First-principles data

[r2SCAN+U] cavoite (CaV3O7): shear modulus of elasticity = 39 GPa, E = 96 GPa